DFT results

Crystal	Symmetry	System	Theory	Remark	Result
PbAu2ZnGa	P3m1	-	HSE	without LO-TO splitting	highest zone-center phonon 154 cm-1
Al3CuNiPt	P3m1	under uniaxial strain of -1.2% in the [1-100] direction	EAM (force field)	-	volume 14.2 Å³/atom
Sr3GaO	Pm-3m	-	optB88-vdW	-	density of states within about 0.2 eV of the Fermi level 1.020 states/eV per atom
Cu3MnAu8	C2/m	-	r²SCAN	-	mean distance from Cu to its 12 nearest neighbours 2.765 Å; mean distance from Mn to its 12 nearest neighbours 2.775 Å